Computed values

the aqueous reaction Si(NHSiH$_{3}$)(NH$_{2}$)$_{2}$-NHSiH$_{3}$ + HF$_{2}$⁻ (Si–N scission, SiN_x cluster model) (3 additional explicit H₂O, etchant at 1 mol L⁻¹, associative reaction path) was studied in PBE0-D3(BJ)/SMD//B3LYP-D4 (remark: this method missed its lab check; the change with temperature is unreliable; probably overstates the barrier, as another protonated group would leave first; ωB97M-V's Si-N barriers are far below those from measured etch rates), where its log₁₀(k$_{TST}$/s⁻¹) per bond (80 °C, [etchant] = 1 M) equals 4.4.

the aqueous cleavage of the Si-O bond of Si(OH)2F-OSiH3 (a cluster model of SiO2) by HF (no further explicit waters, etchant at 1 mol/L, associative path) was studied in r2SCAN-D4/SMD//B3LYP-D4 (remark: this method missed its lab check; the change with temperature is unreliable), where its log₁₀(k$_{TST}$/s⁻¹) per bond (80 °C, [etchant] = 1 M) equals -0.5.

Within DLPNO-CCSD(T)/CBS//B3LYP-D4 plus ωB97M-V/SMD solvation, the aqueous cleavage of the Ge-Si bond of Ge(SiH3)(OH)2-SiH3 (a cluster model of SiGe) by HF2⁻ (1 further explicit water, etchant at 1 mol/L, associative path) (remark: this method missed its lab check; the change with temperature is unreliable; rough, as its top isn't a saddle; with so few waters the separated reactants lie too high, so the etchant seems too reactive; ωB97M-V's barriers for Ge and SiGe are far above those from measured etch rates) is found to have a log₁₀(k$_{TST}$/s⁻¹) per bond (80 °C, [etchant] = 1 M) of -9.2.

Within ωB97M-V/C-PCM//B3LYP-D4, the wet-etch reaction in which HF$_{2}$⁻(aq) splits the Si-Cl bond at a residual Cl site of SiO$_{2}$ represented by the cluster Si(OSiH$_{3}$)$_{3}$-Cl (3 additional explicit H₂O, etchant at 1 mol L⁻¹, associative reaction path) (remark: this method missed its lab check; the change with temperature is unreliable) is found to have a log₁₀(k$_{TST}$/s⁻¹) per bond (80 °C, [etchant] = 1 M) of 4.8.

the attack of two HF molecules in water that cleaves the Al–N bond of Al(OH)$_{2}$(H$_{2}$O)-NHAl(OH)$_{2}$(H$_{2}$O) (a molecular model of AlN) (via initial addition of the incoming ligand to the metal, 1 M etchant as a preformed complex, 3 added explicit waters) was studied in LC-ωPBE-D3(BJ)/SMD//B3LYP-D4 (remark: this method missed its lab check; the change with temperature is unreliable; rough, as its top isn't a saddle; the metal has fewer neighbors than in many solids, so may react far more easily than its film; the metal may hold too few waters; ωB97M-V's barriers on metals are below measured ones; forms with a further bridge, which can be much lower, were left out), where its log10 of the Eyring rate constant per bond (s⁻¹) at 80 °C and 1 M preassociated etchant equals 4.1.

Within PBE0-D3(BJ)/SMD//B3LYP-D4, the aqueous cleavage of the Si-Si bond of Si(SiH3)(SnH3)(OH)-SiH3 (a cluster model of SiGeSn) by water (3 further explicit waters, in pure water, direct path with no adduct) (remark: this method missed its lab check; the change with temperature is unreliable) is found to have a base-10 logarithm of the per-bond Eyring rate (s⁻¹) in neat water at 80 °C of -5.7 and a base-10 logarithm of the per-bond Eyring rate (s⁻¹) in neat water at 160 °C of -3.9.

the aqueous cleavage of the Si-O bond of Si(OSiH3)F2-OSiH3 (a cluster model of SiO2) by H3PO4 (3 further explicit waters, etchant at 1 mol/L, associative path) was studied in r2SCAN-D4/SMD//B3LYP-D4 (remark: this method missed its lab check; the change with temperature is unreliable), where its log₁₀(k$_{TST}$/s⁻¹) per bond (80 °C, [etchant] = 1 M) equals 3.0 and its log₁₀(k$_{TST}$/s⁻¹) per bond (160 °C, [etchant] = 1 M) equals 2.8.

the cleavage of the Si–C bond in Si(OH)$_{3}$-CH$_{2}$SiH$_{3}$ (model cluster for SiC or SiCO) by aqueous F⁻ (1 further explicit water, etchant at 1 mol/L, associative path) was studied in ωB97M-V/C-PCM//B3LYP-D4 (remark: this method missed its lab check; the change with temperature is unreliable; B3LYP-D4 and ωB97M-V disagree, so the saddle may be misplaced; with so few waters the separated reactants lie too high, so the etchant seems too reactive), where its log₁₀(k$_{TST}$/s⁻¹) per bond (80 °C, [etchant] = 1 M) equals -2.5.